{"compound": "rhombohedral barium hexafluoroplatinate", "space_group": "R-3m, rhombohedral", "method": "SevenNet-l3i5 (machine-learned potential)", "atomic volume [Å³ per atom]": 15.6}
{"compound": "wurtzite beryllium telluride", "system": "under biaxial strain of +1.2% in the (0001) plane", "method": "DFT-PBEsol", "atomic volume [Å³ per atom]": 22.5}
{"compound": "orthorhombic AlGaNiRu", "space_group": "Pmmm, orthorhombic", "method": "optB86b-vdW", "atomic volume [Å³ per atom]": 12.8}
{"compound": "tetragonal Pd5TlAs", "space_group": "P4/mmm, tetragonal", "method": "optB86b-vdW", "atomic volume [Å³ per atom]": 16.5}